DFT results

MgMnV4O12 (space group P1, #1) by r²SCAN+U → electron effective mass 6.60 m0
Sr3CaPd (space group C2/m, #12) by r2SCAN (remark: metallic, and in good metals electrons carry most of the heat) → bulk/shear modulus ratio 1.73, speed of sound (longitudinal) 3.20 km s⁻¹, shear sound velocity 1.83 km s⁻¹, average sound velocity 2.03 km s⁻¹, Debye temperature 172 K, minimum lattice thermal conductivity 0.31 W m⁻¹ K⁻¹
Hf2ON2 (space group P1) by r2SCAN → bulk/shear modulus ratio 2.09, speed of sound (longitudinal) 5.93 km s⁻¹, shear sound velocity 3.21 km s⁻¹, average sound velocity 3.58 km s⁻¹, Debye temperature 457 K, minimum lattice thermal conductivity 1.3 W m⁻¹ K⁻¹
VCuGaAl (space group Pmmm, #47) by r2SCAN → volume-normalized absorption cross section of a small nanosphere in water (400–700 nm) 12 μm²/μm³, volume-normalized absorption cross section of a small nanosphere in water (700–1350 nm) 5.8 μm²/μm³
TaW4Mo5 (space group P4/mmm) by r2SCAN → mean Ta Bader volume 15.1 Å^3, mean W Bader volume 16.6 Å^3, mean Mo Bader volume 15.6 Å^3
Sr2Ag4AuGa3 (space group P-4m2, #115) by r2SCAN → density of states at the Fermi energy 0.43 per eV per atom
Na2UHf2Te6 (space group C2/m) by r²SCAN+rVV10 → net magnetization 0.12 T, spin polarisation P(E_F) 5 %
Sr4TiRuO8 (space group Cmmm, #65) by r2SCAN → Néel point 5.1 K, mean-field critical temperature 7.0 K, θ_CW -5.1 K, spin-wave bandwidth 2.5 meV, maximum spin-wave velocity 1.5 km s⁻¹, lowest magnon propagation speed 0.75 km s⁻¹
Ta3Al3C (space group Fd-3m) by r2SCAN → density of states at the Fermi energy including spin-orbit interaction 0.38 per eV per atom, binding energy per atom relative to free atoms (SOC included) 6.31 eV atom⁻¹
Sr8Ga3 (space group P-1) by r2SCAN → volume 37.8 Å³ per atom
SrPtAuAl2 (space group P4/nmm, #129) by r2SCAN → volume 20.5 Å³ per atom
MgNi3F8 (space group R-3m, #166) by r²SCAN+U+rVV10 → bulk/shear modulus ratio 1.69, speed of sound (longitudinal) 4.83 km s⁻¹, shear sound velocity 2.78 km s⁻¹, average sound velocity 3.08 km s⁻¹, Debye temperature 411 K, minimum lattice thermal conductivity 1.2 W m⁻¹ K⁻¹